{"compound": "NiAuIn2", "space_group": "P-3m1", "system": "(11-20) surface, 6.2 Å film", "method": "HISS", "remark": "doubtful: it includes the strain energy of another functional's geometry", "surface energy [J/m²]": 0.95}
{"compound": "Ba2IrO3", "space_group": "Immm", "system": "(001)-oriented surface, 13.3 Å film", "method": "BEEF-vdW", "remark": "doubtful: it includes the strain energy of another functional's geometry", "surface energy [J/m²]": 0.51}
{"compound": "Ta3Ge2", "space_group": "P4/mbm", "system": "(100)-oriented surface, 6.8 Å film", "method": "hybrid DFT (HSE06)", "remark": "doubtful: it includes the strain energy of another functional's geometry", "surface energy [J/m²]": 2.34}
{"compound": "Ag", "space_group": "Fm-3m", "system": "(311) surface, 8.6 Å film", "method": "TM", "remark": "doubtful: it includes the strain energy of another functional's geometry", "surface energy [J/m²]": 1.40, "measured": "Ag (Fm-3m): mean surface energy = 1.14 J/m² (crystal-vapor)"}
{"compound": "VRh", "space_group": "Cmmm", "system": "(100)-oriented surface, 8.6 Å film", "method": "DFT-PBEsol", "surface energy [J/m²]": 3.18}
{"compound": "Ru5Ir", "space_group": "P-62m", "system": "(10-10)-oriented surface, 8.1 Å film", "method": "SCAN+rVV10", "remark": "doubtful: it includes the strain energy of another functional's geometry", "surface energy [J/m²]": 4.05}
{"compound": "Sb5Se5S2", "space_group": "C2/m", "system": "(100)-oriented surface, 6.6 Å film", "method": "DFT (r2SCAN)", "remark": "doubtful: it includes the strain energy of another functional's geometry", "surface energy [J/m²]": 0.27}
{"compound": "Ni3Fe", "space_group": "P4/mmm", "system": "(110) surface, 5.2 Å film", "method": "EAM (force field)", "surface energy [J/m²]": 1.85}
{"compound": "Rh2Pt7", "space_group": "P-31m", "system": "(10-10)-oriented surface, 8.2 Å film", "method": "hybrid DFT (HSE06)", "remark": "doubtful: it includes the strain energy of another functional's geometry", "surface energy [J/m²]": 2.11}
{"compound": "Sb2O3", "space_group": "Pccn", "system": "(001) surface, 5.4 Å film", "method": "MACE-MPA-0 (machine-learned potential)", "remark": "doubtful", "surface energy [J/m²]": 0.57}
{"compound": "GaAl4PAs4", "space_group": "Imm2", "system": "(100) surface, 8.0 Å film", "method": "vdW-DF-cx", "remark": "doubtful: it includes the strain energy of another functional's geometry", "surface energy [J/m²]": 0.92}
{"compound": "Hf6MoAl", "space_group": "I4/mmm", "system": "(100) surface, 6.8 Å film", "method": "DFT-PBEsol", "surface energy [J/m²]": 1.93}
{"compound": "Heusler YAu2In", "space_group": "Fm-3m", "system": "(110)-oriented surface, 7.3 Å film", "method": "DFT-PBEsol", "surface energy [J/m²]": 1.08}
{"compound": "CoIn8", "space_group": "P-62m", "system": "(10-10)-oriented surface, 6.7 Å film", "method": "hybrid DFT (HSE06)", "remark": "doubtful: it includes the strain energy of another functional's geometry", "surface energy [J/m²]": 0.51}
{"compound": "HfNbCSn", "space_group": "P-3m1", "system": "(11-20) surface, 4.9 Å film", "method": "DFT-PBEsol", "surface energy [J/m²]": 2.29}
{"compound": "Ga2NP", "space_group": "Pmc21", "system": "(110)-oriented surface, 9.1 Å film", "method": "r2SCAN+D3(BJ)-ATM", "surface energy [J/m²]": 0.91}
{"compound": "Au3Cu", "space_group": "Pm-3m", "system": "(311) surface, 6.0 Å film", "method": "WC", "remark": "doubtful: it includes the strain energy of another functional's geometry", "surface energy [J/m²]": 1.69}
{"compound": "FePt4Ni4", "space_group": "I4/mmm", "system": "(110)-oriented surface, 11.1 Å film", "method": "EAM (force field)", "surface energy [J/m²]": 2.58}
{"compound": "Ba2P", "space_group": "Fd-3m", "system": "(001)-oriented surface, 16.4 Å film", "method": "GAM", "remark": "doubtful: it includes the strain energy of another functional's geometry", "surface energy [J/m²]": 0.29}
{"compound": "CuAl2AsSe2", "space_group": "I-4m2", "system": "(100) surface, 9.9 Å film", "method": "DFT-PBEsol", "surface energy [J/m²]": 0.62}
{"compound": "beta-ZrSi", "space_group": "Cmcm", "system": "(100) surface, 7.5 Å film", "method": "PET-MAD-S 1.6 (machine-learned potential)", "surface energy [J/m²]": 2.41}
{"compound": "PtPdNi2", "space_group": "R-3m", "system": "(11-20)-oriented surface, 8.0 Å film", "method": "DFT-PBEsol", "surface energy [J/m²]": 2.26}
{"compound": "CsKZn2As2", "space_group": "P-3m1", "system": "(11-20) surface, 10.5 Å film", "method": "PET-MAD-S 1.6 (machine-learned potential)", "surface energy [J/m²]": 0.45}
{"compound": "SrGaAlSe4", "space_group": "P4/nbm", "system": "(101) surface, 4.8 Å film", "method": "BEEF-vdW", "remark": "doubtful: it includes the strain energy of another functional's geometry", "surface energy [J/m²]": 0.33}